DFT results

| Crystal | Space group | Theory | Remark | Energy of mixing from Ga2SbSe4 and Ga2SbTe4 in the I4/m structure [meV/atom] |
|---|---|---|---|---|
| Ga<sub>2</sub>SbTe<sub>3</sub>Se | Cm, monoclinic | HSE06 | doubtful: the cell and its end members may not have kept one structure | -0.081 |
| Ga<sub>2</sub>SbTeSe<sub>3</sub> | Cm, monoclinic | LDA | doubtful: it includes the strain energy of another functional's geometry | -3.885 |